Computed values

crystal; symmetry; system; theory; remark; result
dissociation of aqueous [RuF(H2O)5]²⁺ into [RuF(OH)(H2O)4]⁺ and H⁺; -; -; PBE0-D3(BJ)/SMD//B3LYP-D4 with 12 explicit outer waters; "the same calculation in ωB97M-V/SMD missed its lab check; the method's mean absolute error on like measurements is 2.2 log units"; acid dissociation exponent at 25 °C 2.2
β-Ga2O3; -; Ga vacancy, on the Ga site with 4 O neighbours at a mean 1.84 Å, net spin 1 μB at charge -2 and 0 μB at charge -3, in a metastable form at charge -3; HISS + one-dimensional multiphonon theory with HSE06 coupling; "one charge is never the lowest (negative U); an unsure charge correction; such values missed their lab check badly, and real capture can be far faster"; direct nonradiative multiphonon electron capture cross section at T = 300 K, initial charge state -2 1.7e-20 cm²
gas-phase dissociation GeH(vinyl)⁺ (rearranged) → Ge(vinyl)⁺ + H; -; -; ωB97M-V//ωB97X-D3(BJ); not checked against measurements; dissociation energy (T = 0 K) 2.41 eV
Mn at the Σ13 symmetric tilt grain boundary of fcc Cu with boundary plane (431) and tilt axis [-111]; -; one solute atom per 0.98 nm²; RPBE; only its sign in r2SCAN was checked against measurements; Rice-Wang ΔW_sep per solute, most favorable free-surface site on either side of the fracture (< 0 embrittling) 0.36 eV
slab of Si(111) whose top-layer atoms are each capped with one H; -; etch step (*Si)3Si(OH) + HF(g) → (*Si)2SiF(OH) + *SiH (HF breaking the Si-Si back bond), 1.15 nm² cell; transition-state theory on HSE06-D3(BJ)//r2SCAN+rVV10 with a ωB97M-V cluster correction; r2SCAN+rVV10 missed its lab check on barriers; "log10 of the reaction rate per free site in s⁻¹ from the gas phase at 1 Torr and 25 °C -24.2; log10 of the reaction rate per free site in s⁻¹ from the gas phase at 1 Torr and 250 °C -12.7; log10 of the reaction rate per free site in s⁻¹ from the gas phase at 1 Torr and 600 °C -6.4; common logarithm of the rate coefficient in s⁻¹ for crossing the barrier from the adsorbed state at 25 °C -21.3; common logarithm of the rate coefficient in s⁻¹ for crossing the barrier from the adsorbed state at 250 °C -7.2; common logarithm of the rate coefficient in s⁻¹ for crossing the barrier from the adsorbed state at 600 °C 0.3"
gaseous SiCl2(OPh); -; name: dichloro(phenoxo)silicon; ωB97M-V//ωB97X-D3(BJ); not checked against measurements; adiabatic ionisation energy 7.13 eV
Ge(100)-(2×1), with one Cl on each dimer atom; -; "etch step (*Ge)GeCl3 + *Ge-Cl → *Ge-*Ge + GeCl4(g), where the two that stay were already bonded before the step (GeCl4 leaving, with a neighbour's Cl; once the site has reacted with 2 HCl), 1.28 nm² cell"; transition-state theory on r2SCAN+rVV10; "this method missed its lab check on barriers; includes the strain of a crowded layer"; "log10 of the rate constant for crossing the barrier (in s⁻¹) at 25 °C -8.9; log10 of the rate constant for crossing the barrier (in s⁻¹) at 250 °C 0.7; log10 of the rate constant for crossing the barrier (in s⁻¹) at 600 °C 5.9"
a stack of amorphous Ta2O5 between TiN(001) electrodes; -; interface 2; HSE06; "one small model of the interface; this method failed its lab check on electron barriers"; EF − E_VBM of the oxide 3.96 eV
an intermediate of the gas-phase ligand exchange NbCl5 + Al(CH3)3 → Nb(CH3)Cl4 + Al(CH3)2Cl; -; singlet, with both the old and the new bonds; PBE0-D3(BJ)//ωB97X-D3(BJ); not checked against measurements; enthalpy relative to the separated reactants at 298 K -81.2 kJ/mol
Si dangling bond (backed by three Si) near the interface of SiO2 on Si(001) under 1.5% biaxial compression; -; 0.9 Å into the Si from interface 2; TASK; "one site in one model; one charge is only metastable; the same calculation in HSE06 failed its lab check"; thermodynamic charge-state transition energy (+1/0) from the top of the silicon valence band -0.54 eV
Pd atom adsorbed on the surface of a freestanding 1T-PtSe2 monolayer; -; -; rev-vdW-DF2; not checked against measurements; binding energy of the free neutral atom to the sheet (positive if bound) 2.44 eV
α-quartz SiO2; -; O vacancy next to the O vacancy, charge -1, spin 1/2, about C2 symmetry, nucleus: O with 2 Si at 1.62 Å, 6.03 Å from the atom with the most spin, mean of 2 alike; HSE06; -; "¹⁷O HFC principal value Aii (lowest in magnitude) -3.84 MHz; intermediate-magnitude principal value of the ¹⁷O hyperfine tensor -3.88 MHz; largest-magnitude principal value of the ¹⁷O hyperfine tensor -4.31 MHz; core-polarization contribution to the ¹⁷O isotropic hyperfine coupling constant -0.01 MHz"
reaction Rh(cod)(Cp)* → Rh(Cp)* + cod* on Rh(111) precovered with 5.1 O per nm²; -; 1.57 nm² cell, cod: 1,5-cyclooctadiene; harmonic transition-state theory on rev-vdW-DF2; "this method missed its lab check on clean surfaces' barriers; DFT didn't follow the whole path; may be too fast, as any rise to the separated fragments isn't counted"; "base-10 logarithm of the forward reaction rate constant in s⁻¹ at 200 °C -5.1; base-10 logarithm of the forward reaction rate constant in s⁻¹ at 300 °C -2.0; base-10 logarithm of the forward reaction rate constant in s⁻¹ at 400 °C 0.2"
otherwise clean Si(001)-2×1 with one C atom substituted at the nearest equivalent top-layer site that is not bonded to the site; -; "reaction BH2* → BH* + H* (decomposition of an adsorbed fragment; the group's H moves to a surface Si atom that is three or more bonds from its site, and its B atom bonds to a surface Si atom that is bonded to its site) at the two atoms of one dimer (Si-BH2 and Si-H), 2.36 nm² cell"; transition-state theory on HSE06-D3(BJ)//r2SCAN+rVV10; "r2SCAN+rVV10 missed its lab check on barriers; the reference surface relaxed to a lower form; the surface rearranged as it relaxed"; "log10 of the rate constant in s⁻¹ at 400 °C 4.3; log10 of the rate constant in s⁻¹ at 600 °C 6.3; log10 of the rate constant in s⁻¹ at 800 °C 7.6; log10 of the rate constant in s⁻¹ at 1000 °C 8.4"
bare Mo(110); -; "reaction [C5H14NSi]* + TaCl5 → Cl* + [C5H14NSi]TaCl4* at a full inhibitor layer of (dimethylamino)trimethylsilane (bound by SiMe3(NMe2) → SiC5H14N* + ½ H2; 2.0 per nm²), 1.54 nm² cell, gas at 10 Pa"; transition-state theory on optB88-vdW//r2SCAN+rVV10; "not checked against measurements; an upper limit; with estimated vibrations"; lg of the reactive collision probability at the surface at 400 °C -0.1
orthorhombic ZrSi2; Cmcm; Ge dopant on a Si site, the 4c Si site whose nearest neighbor is Si at 2.60 Å; PBEsol; not checked against measurements; "relative formation energy of Ge (most stable site = 0) under extreme Zr-rich conditions, at which a native defect forms at no energy cost 0.00 eV; relative formation energy of Ge (most stable site = 0) under extreme Si-rich conditions, at which a native defect forms at no energy cost 0.07 eV; defect formation energy relative to the lowest-energy Ge site, with chemical potentials halfway between their extremes 0.00 eV"
reduced-density amorphous InGaZnO4 (ρ = 5.24 g cm⁻³); -; "Ga atom (bonded to 4 O; 3.10 Å from the defect) at an O vacancy (charge +2; the missing O was bonded to 2 Ga and 1 Zn; nearest metals Zn at 2.8 Å, Ga at 3.0 Å, Ga at 3.1 Å, Ga at 3.1 Å and Zn at 3.1 Å)"; r2SCAN; "not checked against measurements; a learned potential made the glass; includes a lasting rearrangement of the glass; without the cell's charged background, about 0.2 eV higher per unit of positive charge; with the core hole its sign may differ"; "initial-state Ga 1s binding energy relative to the average for gallium in the defect-free film 0.30 eV; initial-state contribution to the Ga 1s binding energy shift, referenced to the same atom with no defect present 0.00 eV"
amorphous In-Ga-Zn oxide (In:Ga:Zn = 4:2:3); -; O atom (of those within 4 Å) whose 1s level changes most at an O vacancy holding one H (charge +1); LAK on r2SCAN geometries; "such values missed their lab check; a learned potential made the glass; some sites include a lasting rearrangement of the glass"; "mean absolute ¹⁷O NQCC (C_Q) of 18 oxygen sites 3.22 MHz; ¹⁷O C_Q magnitude (min of 18 sites) 1.62 MHz; maximum magnitude of the ¹⁷O quadrupolar coupling constant C_Q over 18 sites 5.92 MHz; ¹⁷O NQCC (C_Q) magnitude scatter (1σ, N = 18 sites) 1.39 MHz"
bare α-Al2O3(0001); -; ordered monolayer of the alcohol C12H26O (R-OH → RO* + H*, R = dodecyl, H* on a surface anion); rev-vdW-DF2; this kind of calculation missed its lab check; coverage Γ of lowest E per molecule (tested at 2.56, 3.41 and 5.11) 3.41 molecules/nm²
ligand exchange between WCl6 and SiH3N(CH3)2 to give W(N(CH3)2)Cl5 and SiH3Cl in the gas phase; -; -; r2SCAN-D4//ωB97X-D3(BJ); "not checked against measurements; part of the path wasn't followed, so the barrier may be higher"; H(TS) − H(separated reactants) at 298 K on the singlet (S = 0) surface 104.8 kJ/mol
fluorinated wurtzite ZnO (10-10) surface with an F coverage of 11.9 nm⁻²; -; reaction Zn* + 2 F* + 2 C2H6(g) → Zn vacancy + Zn(C2H5)2(g) + 2 HF(g) at a top Zn atom (originally bonded to 4 F and 1 O), 1.34 nm² cell; ωB97M-V//r2SCAN+rVV10; "r2SCAN+rVV10 missed its lab check on which materials etch; the surface is metastable, as it has a lower form"; overall reaction energy, normalized per atom removed 4.64 eV
stack of two identically oriented WS2 monolayers with an interlayer registry halfway between AbA BcB and AbA CaC; -; at -1% biaxial strain, sites lettered from the bottom, anions in capitals; LDA; not checked against measurements; "relative energy with respect to AbA BcB stacking 16.85 meV per unit cell; interlayer separation measured between the facing planes of atoms 3.098 angstrom"
amorphous In-Ga-Zn-O (In:Ga:Zn = 1:3:2); -; In atom (bonded to 5 O at 2.05 to 2.25 Å), defect-free, quenched sample 3; HSE06 on r2SCAN geometries; "such values missed their lab check, which had only other elements; a learned potential made the glass"; C_Q(¹¹⁵In) -243 MHz
clean Si(001)-(2×1) with one As substituted at the closest like top-layer site that is not bonded to the reaction site; -; reaction SiH2Cl2(g) → SiHCl2* + H* (dissociative adsorption) at the two atoms of one dimer (bare Si and bare Si), 2.36 nm² cell; transition-state theory on HSE06-D3(BJ)//r2SCAN+rVV10; r2SCAN+rVV10 missed its lab check on barriers; "log10 of the rate coefficient in s⁻¹ for crossing the barrier out of the adsorbed state at 800 °C 11.4; log10 of the rate coefficient in s⁻¹ for crossing the barrier out of the adsorbed state at 1000 °C 11.5"